- Fe2Ge, (110) film, about 11 Å thick: DFT-PBEsol computed E$_g$ 0.0 eV
- orthorhombic Ir$_2$Pt (001) (space group Cmcm, orthorhombic), 9.6 Å thick film: DFT-HSE06 computed E$_g$ 0.0 eV
- SrMg2As2 (space group P-3m1), (11-20) surface, 4.4 Å film: DFT-HSE06 computed E$_g$ 2.0 eV
- CaNiAsN (space group P4/nmm): DFT-HSE06 computed E$_g$ 0.0 eV